Crystal	Case	Functional	Remark	Quadrupole coupling C_Q of ¹⁷O [MHz]
InGaZnO4 in the amorphous state	O atom (bonded to 1 In and 2 Ga at 1.83 to 2.24 Å), defect-free quenched configuration #1	r2SCAN with semicore states	such values missed their lab check; a learned potential made the glass	5.64